Computed values

Crystal & Symmetry & Method & Largest local moment [Bohr magnetons] & Volume magnetization μ0M [T] & Energy change from FM to the most stable non-FM ordering [meV per magnetic atom] \\
\hline
K2CoAs2 & Amm2 & r²SCAN & 1.24 & 0.00 & -4 \\